Crystal, Symmetry, Functional, Energy of mixing from K4GaI5 and Cs4GaI5 in the I4 structure [meV/atom]
CsK3GaI5, P1, PET-MAD-S 1.6 (machine-learned potential), 11.89